DFT results

* AlCpI2 adsorbed on Al/Ni-terminated NiAl(110): optB88-vdW//rev-vdW-DF2 (remark: the same calculation in rev-vdW-DF2 missed its lab check; some starts fell apart, so it may be short-lived) adsorption energy ΔE<sub>ads</sub> (exothermic negative) -1.99 eV, reaction energy to form it from solid aluminum and gaseous CH<sub>4</sub>, HI and H<sub>2</sub> 1.69 eV